Calculated properties

Crystal & Symmetry & System & Method & Remark & Result \\
\hline
CdIn$_{6}$O$_{12}$Sr$_{3}$Te & R3m & - & r²SCAN+D3(BJ)-ATM & - & ε$_{∞}$ (isotropic average) 3.467; polarization-averaged long-wavelength refractive index 1.862 \\
discandium trisulfide & Fddd & - & r²SCAN+D3(BJ) & - & ε$_{∞}$ (isotropic average) 7.084; polarization-averaged long-wavelength refractive index 2.662 \\
Ag$_{2}$HfO$_{6}$W & R$\bar{3}$ & - & AM05 & - & ε$_{∞}$ (isotropic average) 7.266; polarization-averaged long-wavelength refractive index 2.696; Δn (n$_{e}$ − n$_{o}$) -0.001 \\
ScCuS2 & P-421m & - & GAM & doubtful & ε$_{∞}$ (isotropic average) 9.724; polarization-averaged long-wavelength refractive index 3.118 \\
Cl$_{4}$CsMgRb & I4mm & - & GGA-PBEsol & - & ε$_{∞}$ (isotropic average) 2.726; polarization-averaged long-wavelength refractive index 1.651; Δn (n$_{e}$ − n$_{o}$) -0.017 \\
ordered BaSe$_{0.5}$Te$_{0.5}$ & R$\bar{3}$m & on the lattice of Pb2SeTe & GGA-PBEsol & doubtful & ε$_{∞}$ (isotropic average) 7.596; polarization-averaged long-wavelength refractive index 2.756 \\
RbRhS$_{2}$ & R$\bar{3}$m & - & GGA-PBEsol & doubtful & ε$_{∞}$ (isotropic average) 10.48; directionally averaged lattice thermal conductivity κ$_{L}$ at 300 K 9.493 W m-1 K-1; lattice thermal conductivity perpendicular to the c axis at 300 K 12.21 W m-1 K-1; lattice thermal conductivity parallel to c (300 K) 4.050 W m-1 K-1; average lattice thermal conductivity of the isotopically pure crystal at 300 K 9.678 W m-1 K-1; polarization-averaged long-wavelength refractive index 3.237 \\
K$_{3}$O$_{4}$Pd$_{2}$Rb & Cm & - & r²SCAN & - & ε$_{∞}$ (isotropic average) 4.085; polarization-averaged long-wavelength refractive index 2.021 \\